{"compound": "monoclinic Sr6In2P", "space_group": "#14", "method": "r²SCAN", "saturation magnetization [T]": 0.028, "DOS spin polarization at EF [%]": 66}
{"compound": "monoclinic Mg8PdAu2", "space_group": "#12", "method": "r²SCAN", "partial DOS of Pd 4d states at EF per eV and Pd atom": 0.10, "partial DOS of Au 5d states at EF per eV and Au atom": 0.032}
{"compound": "tetragonal ScZr2InC", "space_group": "#123", "method": "r²SCAN", "N(EF) [per eV per atom]": 0.46}
{"compound": "monoclinic K3Pm2DySe6", "space_group": "#12", "method": "r2SCAN+rVV10", "hole effective mass along the b axis [m_e]": 0.52, "effective hole mass parallel to a [m_e]": 0.52, "mh* (⊥ ab plane) [m_e]": 2.8}